| Formula | Symmetry | Case | Method | Remark | Result |
|---|---|---|---|---|---|
| Li2PdBr6 | P-31m, No. 162 | - | GW (G0W0 from r²SCAN) | - | theoretical widest gap near the Fermi level 2.795 eV; theoretical gap between filled and empty levels 2.795 eV |
| TiSn3S6Se2 | C2, No. 5 | substitutional Sb on the Se site, 1 in 4 | DFT (PBEsol) | - | substitution energy 1.04 eV |
| Ta2Ni9Al | P4/mmm | neutral Ta vacancy, 48-atom cell, from the pure elements | DFT (PBEsol) | - | formation energy 1.17 eV |
| ScAl2In3N6 | P31m, No. 157 | - | DFT (PBEsol) | - | bulk modulus 157 GPa |
| PtCu6(101) | I4/mmm, No. 139 | 8.0 Å film | DFT (r2SCAN) | - | density of states within about 0.2 eV of the Fermi level 0.374 states/eV per atom |
| Sc3IrGa3 | C2/m, No. 12 | substitutional Al on the Ga site (next to 1 Ga and 3 Ir), 1 in 18 | DFT (r2SCAN) | - | lattice constant a 10.13 Å; lattice constant b 3.997 Å; lattice constant c 13.70 Å; mean distance from the doped site to its 4 nearest neighbours 2.528 Å; change in volume per atom 0.045 % |
| Hf3Te2 | I4/mmm, No. 139 | substitutional In on the Hf site (10-fold site), 1 in 15 | DFT (LDA) | - | density of states within about 0.4 eV of the Fermi level 0.558 states/eV per atom |
| zinc-blende HgTe | - | substitutional Fe on the Hg site, 1 in 16 | DFT (r2SCAN) | - | lattice constant a 6.546 Å; mean distance from the doped site to its 4 nearest neighbours 2.635 Å; change in volume per atom -1.484 % |
| delafossite PtCoO2 | - | substitutional Lu on the Pt site, 1 in 7 | DFT (LDA) | doubtful: it includes the strain energy of another functional's geometry | substitution energy -3.76 eV |
| UIrSi3 | I4mm | (100) surface, 8.2 Å film | DFT (r2SCAN) | doubtful: the cell isn't fully relaxed | surface energy 1.44 J/m2 |
| DyCd | Pm-3m | (110) surface, 5.3 Å film | PBEsol+SOC | - | density of states within about 0.2 eV of the Fermi level 4.417 states/eV per atom; largest spin moment on one atom 4.383 μB; largest orbital moment on one atom, in size 2.939 μB |
| Ca4Sn2N | I4_1/amd, No. 141 | - | DFT (PBEsol) | - | density of states within about 0.4 eV of the Fermi level 0.481 states/eV per atom |
| Mg3PdAu | Cmcm, No. 63 | - | PET-OMat-S (machine-learned potential) | - | shear modulus (Hill average) 27.75 GPa; Young's modulus (Hill average) 73.24 GPa; Poisson's ratio (Hill average) 0.320; longitudinal speed of sound in a polycrystal 3.872 km/s; transverse speed of sound in a polycrystal 1.993 km/s; elastic Debye temperature 254.1 K |
| Fe3Pt | R-3m | (0001) surface, 3.4 Å film | DFT (r2SCAN) | - | density of states within about 0.2 eV of the Fermi level 0.542 states/eV per atom; spin polarisation near the Fermi level -40.49 %; largest spin moment on one atom 3.171 μB |
| BaAu3Si | P2_1/m, No. 11 | substitutional As on the Si site, 1 in 6 | hybrid DFT (HSE06) | - | substitution energy 0.09 eV |
| orthorhombic BeSiN2 | - | substitutional Cl on the N site (site 1 of 2), 3.12% Cl | DFT (PBEsol) | doubtful: the cell isn't fully relaxed | theoretical widest gap near the Fermi level 3.091 eV; theoretical gap between filled and empty levels 1.571 eV |
| Mg2ZnN2 | I4/mmm | (100) surface, 9.4 Å film | HISS | - | work function 3.51 eV |
| RuS | P4/nmm, No. 129 | isolated sheet, 2 layers | r²SCAN+rVV10+SOC | - | theoretical band gap 0.00 eV |
| In2Ga2Al3Sb7 | Imm2, No. 44 | - | sX-LDA | - | theoretical widest gap near the Fermi level 0.689 eV; theoretical gap between filled and empty levels 0.689 eV |
| ZrGeO4 | I4_1/a, No. 88 | substitutional Fe on the Ge site, 1 in 8 | hybrid DFT (HSE06) | - | theoretical widest gap near the Fermi level 2.104 eV; theoretical gap between filled and empty levels 2.104 eV; net spin moment of the cell 4 μB; largest spin moment on one atom 3.299 μB |
| MgCd2Hg2Te5(010) | Imm2, No. 44 | 9.2 Å film | SCAN+rVV10 | - | theoretical smallest direct gap 1.193 eV |
| Zr3SnN | Cmcm | (100) surface, 6.9 Å film | DFT (r2SCAN) | - | surface energy 1.92 J/m2 |
| fergusonite YNbO4 | - | substitutional Ni on the Nb site, 1 in 4 | DFT (PBEsol) | - | substitution energy 10.09 eV |
| Co7Ge3Si | P3m1 | Sb substituting for Ge (8-fold site), 8.33% Sb | DFT (PBEsol) | - | lattice constant a 3.889 Å; lattice constant c 9.821 Å; mean distance from the doped site to its 8 nearest neighbours 2.553 Å; change in volume per atom 0.935 % |
| Pd8Si2S | C2/m | - | MACE-MPA-0 (machine-learned potential) | doubtful: it relaxed to a cell whose proportions differ from the given one's by over 8% | volume 14.9 Å³/atom |
| Pd6Au4MgAl | Amm2, No. 38 | - | DFT (PBEsol) | - | formation energy -0.41 eV/atom |
| AgCrTiS4 | I212121 | neutral Ag vacancy, 28-atom cell, from the pure elements | N12 | doubtful: it includes the strain energy of another functional's geometry | formation energy 0.61 eV |
| Cd4HgZnTe6 | R3, No. 146 | substitutional As on the Te site (next to 4 Cd), 1 in 12 | HLE16 | - | theoretical widest gap near the Fermi level 1.160 eV; theoretical gap between filled and empty levels 0.000 eV |
| LaPt4CuAlGa | P2/m, No. 10 | - | PET-OMat-S (machine-learned potential) | - | formation energy -0.81 eV/atom |
| Sc4C2SbTe | P-6m2, No. 187 | neutral Sb-on-Sc antisite defect (site 2 of 2), 32-atom cell | DFT (r2SCAN) | - | density of states within about 0.4 eV of the Fermi level 0.332 states/eV per atom |
| Ru2NiAl2 | I4mm, No. 107 | - | DFT (PBEsol) | - | volume 12.7 Å³/atom |
| kesterite-type Cu2ZnSnS4 | - | substitutional Co on the Zn site, 1 in 4 | DFT (LDA) | doubtful: it includes the strain energy of another functional's geometry | substitution energy 2.05 eV |